Ga(CH3)3 + Si2Cl6 → Ga(SiCl3)(CH3)2 + SiCl3CH3 silylation transition state in the gas phase, singlet path by ωB97X-D3(BJ) -> breaking Ga–C bond length 2.12 Å, Ga-C Mayer bond order (breaking bond) 0.58, length of the breaking Si–Si bond 2.34 Å, MBO(Si–Si) for the bond being broken 0.90, Ga···Si separation in the nascent bond 3.42 Å, Mayer bond order of the incipient Ga···Si bond 0.00